compound	symmetry	case	functional	volume [Å^3/atom]
monoclinic ordered Hf0.5Zr0.5S2	C2/m, no. 12	uniaxially strained by -1.5% along [010]	rev-vdW-DF2	22.7